Crystal; Space group; Case; Functional; Remark; Result
Se2V; -; point defect Cl_{Se} in a sheet, site fraction 1/24; LDA; doubtful: the moment doesn't fit the electron count, so bands are partly filled on this k-mesh; calculated gap between the highest occupied and lowest unoccupied levels 0.000 eV
ZnFePO5; P-1; As substituting for P, 1 in 4; HISS; -; "calculated gap between the highest occupied and lowest unoccupied levels 4.487 eV; total spin moment per cell 0.000 μ_B; largest atomic spin magnetic moment 4.181 μ_B"
GaIn5P4Sb2; Cm; point defect Al_{In} (site 2 of 5), site fraction 1/15; MS-PBEl; -; calculated gap between the highest occupied and lowest unoccupied levels 0.000 eV
S4SnW; P-3m1; point defect P_{S} (site 3 of 4), site fraction 1/24; r²SCAN0; doubtful: the moment doesn't fit the electron count, so bands are partly filled on this k-mesh; "calculated gap between the highest occupied and lowest unoccupied levels 0.000 eV; total spin moment per cell 0.778 μ_B; largest atomic spin magnetic moment 0.133 μ_B"
Bi4MgO8; P-1; point defect F_{O} (next to 3 Bi), 6.25% F doping; HSE06; -; "calculated gap between the highest occupied and lowest unoccupied levels 0.798 eV; total spin moment per cell 0.999 μ_B; largest atomic spin magnetic moment 0.192 μ_B"
Rh2O3(II)-type Al2O3; -; vanadium on the Al site, site fraction 1/16; PBEsol; -; calculated gap between the highest occupied and lowest unoccupied levels 0.168 eV
F6K3La; C2/m; point defect Ti_{La}, site fraction 1/4; DD-RSH-CAM; -; "calculated gap between the highest occupied and lowest unoccupied levels 8.617 eV; total spin moment per cell 1 μ_B; largest atomic spin magnetic moment 0.921 μ_B"
PbSe4Sn3; Cmmm; point defect S_{Se} (next to 1 Pb and 5 Sn), site fraction 1/16; OFR2; doubtful: the cells may differ in a second way, such as a distortion that only some of them made, so their differences needn't come from the stated change; calculated gap between the highest occupied and lowest unoccupied levels 0.077 eV
Al5In2P3Sb4; R3m; point defect S_{P} (next to 1 Al and 3 In), 16.7% S doping; r²SCAN+D3(BJ); -; calculated gap between the highest occupied and lowest unoccupied levels 0.000 eV
Cd3Mg3S4Te2; P3m1; -; PBEsol+D3(BJ); -; calculated gap between the highest occupied and lowest unoccupied levels 0.106 eV
BrOSc; -; point defect Ti_{Sc} in a sheet, site fraction 1/8; r2SCAN; -; calculated gap between the highest occupied and lowest unoccupied levels 0.816 eV
Sb4Te3; R-3m; point defect Se_{Te} (3-fold site), site fraction 1/12; HSE06; -; calculated gap between the highest occupied and lowest unoccupied levels 0.044 eV
In2Ga4P5Sb; Cm; -; r²SCAN0; -; calculated gap between the highest occupied and lowest unoccupied levels 2.278 eV
S5SeZn6; C222; point defect Ag_{Zn} (next to 4 S), site fraction 1/12; HSE06; -; calculated gap between the highest occupied and lowest unoccupied levels 0.000 eV
ClGdO4W; C2/m; point defect Te_{Cl}, site fraction 1/4; HSE06; -; "calculated gap between the highest occupied and lowest unoccupied levels 1.718 eV; total spin moment per cell 29 μ_B; largest atomic spin magnetic moment 6.946 μ_B"
CGe3Te4Y8; R-3m; point defect V_{Te} (q = 0) (site 2 of 2), 32-atom simulation cell; HSE06; doubtful: the moment doesn't fit the electron count, so bands are partly filled on this k-mesh; "calculated gap between the highest occupied and lowest unoccupied levels 0.000 eV; total spin moment per cell 1 μ_B; largest atomic spin magnetic moment 0.035 μ_B"
CSeY2; P63/mmc; point defect Cl_{Se}, site fraction 1/8; WC; -; calculated gap between the highest occupied and lowest unoccupied levels 0.000 eV
ordered Sn0.0625Ge0.1875Si0.75; Cm; point defect V_{Si} (q = 0) (site 3 of 12), 48-atom simulation cell; HISS; doubtful: the moment doesn't fit the electron count, so bands are partly filled on this k-mesh; "calculated gap between the highest occupied and lowest unoccupied levels 0.000 eV; total spin moment per cell 1 μ_B; largest atomic spin magnetic moment 0.185 μ_B"
BaWO4; C2/c; Ge substituting for O, 1 in 16; DD-RSH-CAM; -; calculated gap between the highest occupied and lowest unoccupied levels 3.118 eV
Al3In2P2Sb3; Cm; -; PBEsol+SOC; -; calculated gap between the highest occupied and lowest unoccupied levels 0.029 eV
monoclinic LaO4Ta; P21/c; point defect Eu_{La}, site fraction 1/4; PBE0-1/3; -; "calculated gap between the highest occupied and lowest unoccupied levels 5.805 eV; total spin moment per cell 6 μ_B; largest atomic spin magnetic moment 5.884 μ_B"
post-perovskite MgO3Si; -; point defect C_{O} (site 2 of 2), site fraction 1/36; HISS; -; calculated gap between the highest occupied and lowest unoccupied levels 4.320 eV
HfS2Se2Ti; P3m1; point defect Te_{S} (site 2 of 4), site fraction 1/12; r²SCAN+D3(BJ); -; calculated gap between the highest occupied and lowest unoccupied levels 0.114 eV
Br6CrCs2K; Fm-3m; point defect F_{i} (q = 0), 30-atom simulation cell; HSE06; -; "calculated gap between the highest occupied and lowest unoccupied levels 1.599 eV; total spin moment per cell 8 μ_B; largest atomic spin magnetic moment 2.985 μ_B"